According to r²SCAN+SOC, a Ca substitutional on Ta (CaTa) in Ta₄N₅ (I4/m, tetragonal) (doped with 6.25% calcium) has a density of states within about 0.4 eV of the Fermi energy of 0.191 states/eV per atom. According to DFT-r2SCAN, a Ta substitutional on Sn (TaSn) in SnIr (P3̄m1, trigonal) (1-in-18 replacement) has a density of states within about 0.4 eV of the Fermi energy of 0.381 states/eV per atom. According to DFT-HSE06, Sr8AsP5 (I-4) has a density of states within about 0.4 eV of the Fermi energy of 0.738 states/eV per atom. According to OFR2, Ni₃SrO₄ (Pm3̄n, cubic) has a density of states within about 0.4 eV of the Fermi energy of 0.412 states/eV per atom. At the MS0 level, NbTaCAs (P6₃mc, hexagonal) shows a density of states within about 0.4 eV of the Fermi energy of 0.323 states/eV per atom. At the DFT-PBEsol level, ZnAu₅Pd₂ (Pbam, orthorhombic) shows a density of states within about 0.4 eV of the Fermi energy of 0.286 states/eV per atom. According to DFT (LDA), ZrTaNb2 (P4/mmm) has a density of states within about 0.4 eV of the Fermi energy of 1.453 states/eV per atom. According to WC, face-centered cubic Ag (remark: doubtful) has a density of states within about 0.4 eV of the Fermi energy of 0.320 states/eV per atom. At the DFT-r2SCAN level, CoMn₂Mo (Fm3̄m, cubic) (remark: doubtful) shows a density of states within about 0.4 eV of the Fermi energy of 0.524 states/eV per atom, a spin polarization near the Fermi level of 19.50 % and a largest atomic spin magnetic moment of 2.845 Bohr magnetons. At the r²SCAN+SOC level, YZr5Zn6 (Immm) shows a density of states within about 0.4 eV of the Fermi energy of 0.648 states/eV per atom. According to DFT-HSE06, Al₄NbZr (F4̄3m, cubic) has a density of states within about 0.4 eV of the Fermi energy of 0.334 states/eV per atom. According to r²SCAN+D3(BJ), Mo₃TaSeS₅Te₂ (Cm, monoclinic) has a density of states within about 0.4 eV of the Fermi energy of 0.303 states/eV per atom and a mixing energy relative to TaMo₃Se₆Te₂ and TaMo₃S₆Te₂ in the Cm structure of -7.393 meV atom⁻¹. At the DFT-HSE06 level, InB2NSb2 (Cm) (remark: doubtful: the average over energy may be far from the value at the Fermi level itself, and can even change the other way) shows a density of states within about 0.4 eV of the Fermi energy of 0.057 states/eV per atom. According to DFT-HSE06, a neutral missing Sr atom (VSr) (6-fold site) in In₂Sr₈P (P1̄, triclinic) (supercell size: 33 atoms) has a density of states within about 0.4 eV of the Fermi energy of 0.675 states/eV per atom. According to DFT-PBEsol, Al₆AuPd₅ (P2/m, monoclinic) has a density of states within about 0.4 eV of the Fermi energy of 0.276 states/eV per atom, a G_VRH of 53.28 GPa, a VRH Young's modulus of 144.4 GPa, a ν (Hill average) of 0.355, a longitudinal sound speed in the polycrystalline material of 5.256 km s⁻¹ and a polycrystalline transverse sound velocity of 2.491 km s⁻¹. At the DFT-PBEsol level, PdBaGe₂ (R3̄m, rhombohedral) shows a density of states within about 0.4 eV of the Fermi energy of 0.349 states/eV per atom.